Computed values

AlBN2 (#8), +1.5% (001) biaxial strain by HSE → computed smallest valence-to-conduction band gap at the same k-point 4.784 eV
In2Al2PAs3 (R3m) by GGA-PBEsol → softest optical mode frequency at q = 0 (negative if unstable) 41.95 cm-1
Rb2PdHg2Cl8 (C2/m) by r²SCAN → softest optical mode frequency at q = 0 (negative if unstable) 19.05 cm-1, ⟨ε∞⟩ 3.193, static refractive index n(0) averaged over directions 1.787
In2S2Te (I41md) by AM05 → computed band gap Eg 1.57 eV
RhNiP (#129) by HSE → density of states within about 0.2 eV of the Fermi energy 0.088 states/eV per atom
LuHTeSe (#6) by LDA (remark: doubtful: the gap is so narrow that the bands may be inverted) → electron effective mass 0.44 m₀
TaPt2S5Te (#8) by BEEF-vdW → density of states within about 0.4 eV of the Fermi energy 0.310 states/eV per atom
Sc2S2Te (#164) by r2SCAN+D3(BJ)+SOC → computed smallest valence-to-conduction band gap at the same k-point 1.313 eV
Ti2SiGeO8 (#119), in the Hf2SiGeO8 lattice by HSE → computed smallest valence-to-conduction band gap at the same k-point 3.848 eV
LaCo2BGe (#107) by PBEsol+DMFT → largest lasting magnetic moment of any d shell in the paramagnetic regime 0.129 Bohr magnetons, maximum short-time (τ = 0) d-shell moment 1.417 Bohr magnetons, quasiparticle mass renormalization 1.196
barium dicarbide (BaC2) (#15) by GGA-PBEsol → computed smallest valence-to-conduction band gap at the same k-point 2.029 eV
RbCN (#59), in the KCN lattice by HSE → computed band gap Eg 6.58 eV